Simulation summary

formula  symmetry  system  theory  calculated band gap [eV]
tetragonal InRu3Ta2  P4/mmm, tetragonal  -  HISS+SOC  0.00
Cs2Li3I5  C2/m  at 4 GPa  optB88-vdW  3.78
tetragonal Al2BInN4  P-42m, tetragonal  +3.6% uniaxial strain parallel to [001]  r²SCAN  2.63
triclinic ClF3Pt2Te2  P1, triclinic  -  HSE06  2.17
rhombohedral GdO2Rb  R-3m, rhombohedral  -  HSE06  1.86
trigonal HgMg5S3Se3  P3m1, trigonal  -  PBEsol  1.24
Mo3WN4  P-6m2  -0.8% uniaxial strain along [11-20]  HSE06  0.00
rhombohedral Cd7S2Se2Te3  R3m, rhombohedral  at the lattice parameters of Hg7S2Se2Te3  HSE06  0.83